First-principles data

Q: What does PBE+D3(BJ) give for SnZnO2 (P4mm)?
A: The softest optical mode frequency at q = 0 (negative if unstable) is 144.5 cm⁻¹, the orientationally averaged electronic relative permittivity εr,∞ is 6.176 and the long-wavelength refractive index n∞ averaged over polarisation directions is 2.485.

Task: estimate the rigid-ion Morse (force field) result for CaZnO2 (Cmmm).
Answer: softest optical mode frequency at q = 0 (negative if unstable) 30.68 cm⁻¹

Task: estimate the GFN1-xTB (tight binding) result for GaAs (P63mc) (on the lattice of InAs).
Answer: softest optical mode frequency at q = 0 (negative if unstable) 55.99 cm⁻¹

Q: What does MACE-MPA-0 (machine-learned potential) give for K2TaVO6 (Fm-3m) (on the lattice of K2TaNbO6)?
A: The softest optical mode frequency at q = 0 (negative if unstable) is -337.0 cm⁻¹.

Task: estimate the DFT-PBEsol result for Hg2SeTe (P3m1) (on the lattice of Cd2SeTe).
Answer: softest optical mode frequency at q = 0 (negative if unstable) 16.89 cm⁻¹

Task: estimate the MACE-MPA-0 (machine-learned potential) result for Ba2ZnN2 (I4/mmm) (-1% biaxial strain in the (100) plane).
Answer: softest optical mode frequency at q = 0 (negative if unstable) 72.45 cm⁻¹

Task: estimate the DFT-PBE result for Ti3CN2 (P-3m1) (+1.5% biaxial strain in the (0001) plane).
Answer: softest optical mode frequency at q = 0 (negative if unstable) 156.6 cm⁻¹

Q: What does DFT (r2SCAN) give for Pb2InNbO6 (Amm2)?
A: The softest optical mode frequency at q = 0 (negative if unstable) is 47.82 cm⁻¹.

Task: estimate the SevenNet-0 (machine-learned potential) result for Ca6ZrO8 (Fm-3m).
Answer: softest optical mode frequency at q = 0 (negative if unstable) 109.2 cm⁻¹

Q: What does DFT-PBE give for InF3 (Pm-3m) (-3% biaxial strain in the (110) plane)?
A: The softest optical mode frequency at q = 0 (negative if unstable) is 44.94 cm⁻¹.

Q: What does SevenNet-l3i5 (machine-learned potential) give for Cd5Zn2O7 (C2/m)?
A: The softest optical mode frequency at q = 0 (negative if unstable) is -113.8 cm⁻¹.

Q: What does DFT-PBE give for Zr6CN3 (R3)?
A: The softest optical mode frequency at q = 0 (negative if unstable) is 140.1 cm⁻¹.

Q: What does DFT-PBEsol give for Sr2BN2Br (R-3m) (-3% biaxial strain in the (0001) plane)?
A: The softest optical mode frequency at q = 0 (negative if unstable) is 54.32 cm⁻¹, the orientationally averaged electronic relative permittivity εr,∞ is 3.773, the long-wavelength refractive index n∞ averaged over polarisation directions is 1.942 and the birefringence Δn (ne − no) is 0.104.

Task: estimate the PBE+D3(BJ) result for LiInO2 (R-3m) (-1.5% uniaxial strain along [0001]).
Answer: softest optical mode frequency at q = 0 (negative if unstable) 144.9 cm⁻¹

Q: What does EAM (force field) give for Co3Ag (Imm2)?
A: The softest optical mode frequency at q = 0 (negative if unstable) is 48.33 cm⁻¹.

Q: What does DFT-PBEsol give for Cd4SSeTe2 (Pm)?
A: The softest optical mode frequency at q = 0 (negative if unstable) is 21.51 cm⁻¹.

Task: estimate the rigid-ion Morse (force field) result for BaFe2TiO6 (R3).
Answer: softest optical mode frequency at q = 0 (negative if unstable) 117.9 cm⁻¹

Q: What does DFT-PBEsol give for Au4InBi (R3) (+1.5% uniaxial strain along [0001])?
A: The softest optical mode frequency at q = 0 (negative if unstable) is -28.47 cm⁻¹.

Q: What does DFT-PBE give for CuPt-ordered InGaSb2 (R3m) (+1.2% biaxial strain in the (0001) plane)?
A: The softest optical mode frequency at q = 0 (negative if unstable) is 36.76 cm⁻¹.

Task: estimate the vdW-DF-C09 result for LiFeN (P63mc) (-1.5% uniaxial strain along [0001]).
Answer: softest optical mode frequency at q = 0 (negative if unstable) 75.77 cm⁻¹

Task: estimate the SevenNet-0 (machine-learned potential) result for CaMg2Bi2 (P-3m1) (-1.5% uniaxial strain along [11-20]).
Answer: softest optical mode frequency at q = 0 (negative if unstable) 50.26 cm⁻¹

Task: estimate the PET-OMat-S (machine-learned potential) result for Zn2BVO6 (R3).
Answer: softest optical mode frequency at q = 0 (negative if unstable) 103.7 cm⁻¹

Q: What does PBEsol+D3 give for SrMgSe2 (R-3m) (-1.5% biaxial strain in the (0001) plane)?
A: The softest optical mode frequency at q = 0 (negative if unstable) is 124.3 cm⁻¹.

Task: estimate the DFT-PBEsol result for L12 Pt3Al (on the lattice of Pt3In).
Answer: softest optical mode frequency at q = 0 (negative if unstable) 73.51 cm⁻¹